First-principles data

DFT (PBE) predicts that MgO (biaxially strained by +1% in the (001) plane) has a static dielectric constant κ of 11.8. In the lab, unstrained MgO (Fm-3m) shows a static permittivity of 9.65.